Calculated properties

With HSE06 ΔSCF on r²SCAN+rVV10 geometries, we obtain for a surface Hf atom (bonded to 7 O, and to N of the adsorbate; 1.3 Å below the adsorbate-free surface's top heavy atom) beside intact adsorbed N2H4 on hydroxylated m-HfO2(001) at a bridging OH coverage of 7.6 nm⁻² (at a coverage of 0.95/nm²) (remark: its lab check passed, but had no case like this; its calibration, in a metal, may not carry over; less sure for a transition metal in a compound) a Hf 4f7/2 BE (vs. E_vac of the adsorbate-free surface, one-point calibration to experiment) of 21.62 eV.
With HSE06, we obtain for Ge at the La position next to an O monovacancy in A-lanthanum sesquioxide (charge 0, spin 1/2, on the O site with 4 La at a mean 2.39 Å, about Cs symmetry, nucleus: La with 6 O at 2.32 to 2.84 Å, 3.91 Å from the atom with the most spin) (remark: this charge is never the stable one) an atomic spin population (Voronoi partitioning) of 0.078 electrons, a s-orbital spin population in the atom's PAW sphere of 0.002 electrons, a spin-up minus spin-down p occupation in the atom's PAW sphere of 0.004 electrons, an integrated d spin density inside the atomic PAW sphere of 0.018 electrons and a f-orbital spin population in the atom's PAW sphere of 0.003 electrons.
With ωB97M-V/SMD//B3LYP-D4, we obtain for the aqueous cleavage of the Si-O bond of SiF-O at a corner of the cube Si8O12, whose other corners bear H (a cluster model of SiO2) by HF with H3O⁺ (1 M pre-complexed etchant, +3 explicit H2O, associative route) (remark: this method missed its lab check) an E_elec(RC) rel. to isolated reactants of -24.8 kJ mol⁻¹, a TS1 electronic energy relative to infinitely separated reactants (Si-F bond forming, H transferring) of 7.8 kJ mol⁻¹, an electronic energy change on forming the intermediate adduct from the isolated reactants of -13.1 kJ mol⁻¹, an electronic energy of TS2 (Si-O bond cleavage and H transfer) relative to the separated reactants of -3.5 kJ mol⁻¹ and a relative electronic energy of the product complex (separated reactants set to zero) of -38.6 kJ mol⁻¹.
With a mean-field microkinetic model on r²SCAN+rVV10//rev-vdW-DF2 (worse than guessing on published processes), we obtain for ZrSi2 grown by thermal ALD on Si-terminated ZrSi2(021) (indexed with c < a < b) from ZrBr4 and SiH3Cl in sequence (doses: 10 Pa for 2 s then 100 Pa for 10 s, with 5 s purges) (remark: this model missed its lab check; some by-products' volatility is assumed; no growth of ZrSi2, with solid ZrCl3 favoured; that may be false, as this functional puts deposition too far uphill) a net number of Si atoms deposited per unit area per cycle at 200 °C of 0.00 atoms/nm² and a net number of Zr atoms deposited per unit area per cycle at 200 °C of 0.00 atoms/nm².
Calculations on the Ru-on-Si substitutional defect at the Σ9 (221)/[1-10] symmetric tilt GB in CoSi2 (fluorite structure) (solute swapped for a Si atom 2.8 Å from the plane of the boundary, one per 1.27 nm² of boundary area) with r²SCAN (remark: not checked against measurements) yield an impurity segregation energy with respect to a substitutional lattice site in bulk CoSi2 (negative if bound) of 0.15 eV.
Calculations on a Zn atom (bonded to 5 O at 1.93 to 2.27 Å) in amorphous Ga-Zn-O with Ga:Zn = 1:5 (defect-free, melt-quenched sample 6) with r²SCAN (remark: such values missed their lab check; a learned potential made the glass) yield a ⁶⁷Zn quadrupolar coupling constant C_Q of -24.9 MHz and an asymmetry parameter of the nuclear quadrupole interaction of 0.83.
Calculations on vanadium at the Sn position in rutile tin(IV) oxide (charge 0, spin 1/2, about D2h symmetry, nucleus: Sn with 6 O at 2.06 to 2.08 Å, 3.7 Å from the atom with the most spin, mean of 4 alike) with HSE06 (remark: the isotropic part lacks core polarization) yield a smallest-magnitude ¹¹⁹Sn A-tensor principal component of -77.2 MHz, an intermediate-magnitude principal value of the ¹¹⁹Sn hyperfine tensor of -77.4 MHz and a principal ¹¹⁹Sn hyperfine coupling constant of largest magnitude of -86.2 MHz.
With HSE06, we obtain for a Si dangling bond (backed by three C) with added OH near the interface of SiO2 on the polar faces of 4H-SiC (model 2) (0.8 Å from the SiO2/4H-SiC(0001) Si-face interface (interface 1), on the 4H-SiC side) (remark: one site in one model; the site was built around H, so may be tight; a lower structure may be missing; its depth differs with its charge; not checked against measurements) a binding energy of OH at the defect relative to a free OH radical (positive if bound), same charge 0 before and after of 4.74 eV, a binding energy (positive if bound) relative to a free OH radical (Fermi level at the VBM of 4H-SiC) of 2.97 eV, a binding energy (positive if bound) relative to a free OH radical (Fermi level at mid-gap of 4H-SiC) of 4.53 eV and a binding energy (positive if bound) relative to a free OH radical (Fermi level at the CBM of 4H-SiC) of 4.53 eV.
With LDA, we obtain for the polar Pca2₁ phase of Hf0.25Zr0.75O2 with 6.25 cat.% Gd and compensating vacancies on 1.56% of O sites (cell and ions relaxed to zero stress, single Zr23Hf7Gd2O63 SQS cell) (remark: not checked against measurements) a polycrystalline bulk modulus in the Hill approximation of 219 GPa and a Hill-averaged shear modulus of 102 GPa.
Calculations on a vacancy of Al in rhombohedral LaAlO3 (R-3c) (net spin 1 μB at charge -2 and 0 μB at charge -3) with HISS (remark: one charge is never the lowest (negative U)) yield a ΔQ (-2/-3) of 3.69 amu^½ Å and a largest atom displacement on changing charge state, -2/-3 of 0.20 angstrom.
With r²SCAN, we obtain for vacancy-mediated migration of Cd in molybdenum monocarbide (P-6m2) (substitutional on the Mo site, paired with V_Mo) (remark: not checked against measurements) a solute–vacancy binding energy (positive = attractive) of 0.96 eV.
Calculations on the second transition state of Ge-Si bond rupture in Ge(SiH3)3-SiH3, modelling SiGe, by OH⁻(aq) with N(CH3)4⁺(aq) (3 further explicit waters, etchant at 1 mol/L, its parts already together, direct path with no adduct; at this point: H transfer) with ωB97M-V/SMD//B3LYP-D4 yield a charge of the central Ge in Knizia's intrinsic atomic orbital scheme of 0.31 e and a q_IAO(leaving Si) of 0.03 e.